Computed values

With r²SCAN, we obtain for Ba$_2$Li$_6$Mg (space group C2/m) a formation energy per atom of 0.01 eV atom⁻¹.